DFT results

Ti2Si5C7 (space group R3m, rhombohedral)
functional: B3LYP
lowest Γ-point phonon frequency excluding acoustic modes (imaginary reported as negative): 67.60 1/cm

SrGaAlS4 (space group P4/nbm, tetragonal), on the lattice of SrGaAlSe4
functional: r²SCAN
lowest Γ-point phonon frequency excluding acoustic modes (imaginary reported as negative): 43.14 1/cm
direction-averaged optical dielectric constant: 4.203
isotropically averaged refractive index n(λ → ∞): 2.050
Δn (ne − no): 0.198

SrLaPt2P2 (space group P-3m1)
functional: GGA-PBEsol
lowest Γ-point phonon frequency excluding acoustic modes (imaginary reported as negative): 67.51 1/cm

In2Al2P3As (space group P-4m2, tetragonal), -1.5% uniaxial strain along [110]
functional: GGA-PBEsol
lowest Γ-point phonon frequency excluding acoustic modes (imaginary reported as negative): 47.90 1/cm

Tl2ZrF6 (space group P-3m1, trigonal), at 2.5 GPa
functional: r²SCAN
lowest Γ-point phonon frequency excluding acoustic modes (imaginary reported as negative): 46.92 1/cm
direction-averaged optical dielectric constant: 3.046
isotropically averaged refractive index n(λ → ∞): 1.745
Δn (ne − no): -0.041

Ti2TaMo3 (space group Cmm2)
functional: EAM (force field)
lowest Γ-point phonon frequency excluding acoustic modes (imaginary reported as negative): 38.51 1/cm

GaAlB2Sb4 (space group Pmm2, orthorhombic), +1% biaxial strain in the (001) plane
functional: PET-OMat-S (machine-learned potential)
lowest Γ-point phonon frequency excluding acoustic modes (imaginary reported as negative): 63.97 1/cm

Hf8Pd (space group I4/mmm, tetragonal)
functional: r²SCAN
lowest Γ-point phonon frequency excluding acoustic modes (imaginary reported as negative): 37.77 1/cm

Cd6S2Se3Te (space group P3m1, trigonal)
functional: r²SCAN
lowest Γ-point phonon frequency excluding acoustic modes (imaginary reported as negative): 20.02 1/cm
average lattice thermal conductivity at 300 K: 4.400 W m-1 K-1
κph(300 K) perpendicular to the c axis: 4.833 W m-1 K-1
direction-averaged lattice contribution to the thermal conductivity at 300 K with every element isotopically pure: 4.474 W m-1 K-1

VTi3Si2Ge2 (space group Pmmm, orthorhombic)
functional: MACE-MPA-0 (machine-learned potential)
lowest Γ-point phonon frequency excluding acoustic modes (imaginary reported as negative): -40.08 1/cm

CsRbHOCl (space group P1, triclinic), +1.5% biaxial strain in the (001) plane
functional: HISS
lowest Γ-point phonon frequency excluding acoustic modes (imaginary reported as negative): 34.87 1/cm

MgCd4Se2Te3 (space group R3m), at 4 GPa
functional: r²SCAN
lowest Γ-point phonon frequency excluding acoustic modes (imaginary reported as negative): 17.26 1/cm

PbWF6 (space group Fm-3m, cubic)
functional: r²SCAN
lowest Γ-point phonon frequency excluding acoustic modes (imaginary reported as negative): -30.78 1/cm

Zr2AgAl (space group Pmmm, orthorhombic)
functional: GGA-PBEsol
lowest Γ-point phonon frequency excluding acoustic modes (imaginary reported as negative): 118.1 1/cm
total EPC strength λ: 0.592
mean free path le of conduction electrons at 300 K: 3.848 nm

CNH6F (space group R3m, rhombohedral), +0.5% biaxial strain in the (0001) plane
functional: HSE06+D3
lowest Γ-point phonon frequency excluding acoustic modes (imaginary reported as negative): 127.1 1/cm

Cd3ZnSeTe3 (space group R3m, rhombohedral), -1.5% biaxial strain in the (10-10) plane
functional: HSE
lowest Γ-point phonon frequency excluding acoustic modes (imaginary reported as negative): 24.68 1/cm